DFT results

[PBE+D3(BJ)] Bi4Sb4S6Te3Se3 (Pm): energy of mixing from Bi2Sb2S3Se3 and Bi2Sb2S3Te3 in the Cm structure = 11.07 meV/atom